Calculated properties

Bi4S3Te3 (Cm) was studied in PBE+D3(BJ), where its lattice constant a equals 7.250 Å, its lattice constant b equals 4.186 Å and its lattice constant c equals 19.29 Å. Lu₃YO₆ (Pm) was studied in GGA-PBEsol, where its shear modulus (Hill average) equals 48.09 GPa, its Young's modulus (Hill average) equals 131.1 GPa, its Poisson's ratio (Hill average) equals 0.363, its longitudinal speed of sound in a polycrystal equals 4.905 km/s, its transverse speed of sound in a polycrystal equals 2.275 km/s and its elastic Debye temperature equals 327.1 K. the (110) CoAgAl₂ surface (P4/mmm) (6.0 Å thick) was studied in GGA-PBEsol, where its mean distance to the nearest neighbour equals 2.515 Å, its distance between the film's outermost nuclei equals 4.143 Å and its shortest distance between two atoms equals 2.372 Å. Within GGA-PBEsol, LaY₃Al₄O₁₂ (Im-3m) is found to have a volume of 10.1 Å³/atom. CuZn (R-3m) was studied in PBE+D3, where its density of states within about 0.2 eV of the Fermi level equals 0.269 states/eV per atom and its mean Fermi velocity equals 11.66 10⁵ m/s. Zn substituting for Mg in MgRuSn4 (I4/mcm) (1 in 4) was studied in GGA-PBE (remark: doubtful), where its density of states within about 0.4 eV of the Fermi level equals 0.244 states/eV per atom. Within GGA-PBEsol, the (010) Pt₃Au₂Ag surface (Amm2) (8.3 Å thick) is found to have a mean distance to the nearest neighbour of 2.656 Å, a distance between the film's outermost nuclei of 7.281 Å and a shortest distance between two atoms of 2.573 Å. V_{Sr} (q = 0) (17-fold site) in Sr₂Pd₄As₂SbP (P4mm) (simulation box of 30 atoms) was studied in GGA-PBE, where its mean outward shift of the defect site's first shell of neighbours equals -0.006 Å and its largest shift of a host atom equals 0.097 Å.